GaAlB2O6 [R-3, rhombohedral], temperature: 300, grain: 20, mass of: Ga, mass: 45.0
functional: Boltzmann equation in r2SCAN, with Ga's mass set to 45
average lattice thermal conductivity at 300 K for a grain size of 20 nm (BTE, r2SCAN, atomic mass of one element modified): 9.93 W/m·K

AlC2P [I-42d], temperature: 300, grain: 20, mass of: P, mass: 14.8
functional: Boltzmann equation in r2SCAN, with P's mass set to 14.8
average lattice thermal conductivity at 300 K for a grain size of 20 nm (BTE, r2SCAN, atomic mass of one element modified): 18.86 W/m·K